[PBEsol] Ga5Al2Sb7 [I-4m2]: formation energy per atom = -0.1 eV/atom
[PBEsol] monoclinic Ca₂RuAu₃O₆ [C2/m, monoclinic] (remark: doubtful): atomic volume = 15 Å³ per atom
[LDA] tetragonal Zn₂SiO₄ [I4̄2d, tetragonal] (remark: doubtful): directional harmonic mean hole mass ⟨1/m_h*⟩⁻¹ = 2.756 m₀
[PBEsol] monoclinic Cu₂GeTe₃ [Cc, monoclinic]: density of states within about 0.4 eV of the Fermi energy = 0.248 states/eV per atom